Calculated properties

InAlBP3(010) surface [Imm2], slab thickness = 5.5 Å | PBEsol | mean distance to the nearest neighbour 2.215 Å | distance between the film's outermost nuclei 4.362 Å | shortest distance between two atoms 1.942 Å
LaYPd2In4(010) surface [Amm2], slab thickness = 4.6 Å | r2SCAN | mean distance to the nearest neighbour 2.813 Å | distance between the film's outermost nuclei 3.038 Å | shortest distance between two atoms 2.770 Å
potassium trifluorostannate(II) [R-3], (10-11) face, slab thickness = 5.3 Å | HSE06 | mean distance to the nearest neighbour 2.159 Å | distance between the film's outermost nuclei 5.019 Å | shortest distance between two atoms 2.049 Å
V2WMo2(0001) surface [R-3m], slab thickness = 13.3 Å | r2SCAN | mean distance to the nearest neighbour 2.530 Å | distance between the film's outermost nuclei 11.90 Å | shortest distance between two atoms 2.350 Å
ZrNi2Cu(100) surface [I4/mmm], slab thickness = 3.8 Å | r2SCAN | mean distance to the nearest neighbour 2.449 Å | distance between the film's outermost nuclei 2.225 Å | shortest distance between two atoms 2.393 Å
CaZnP(001) surface [C2/m], slab thickness = 12.5 Å | HSE06 | mean distance to the nearest neighbour 2.620 Å | distance between the film's outermost nuclei 9.974 Å | shortest distance between two atoms 2.482 Å
AgCu3(100) surface [P4/nmm], slab thickness = 8.2 Å | r2SCAN | mean distance to the nearest neighbour 2.496 Å | distance between the film's outermost nuclei 6.877 Å | shortest distance between two atoms 2.412 Å
M'-type gadolinium orthotantalate(010) surface, slab thickness = 5.5 Å | PBEsol | mean distance to the nearest neighbour 1.944 Å | distance between the film's outermost nuclei 4.535 Å | shortest distance between two atoms 1.831 Å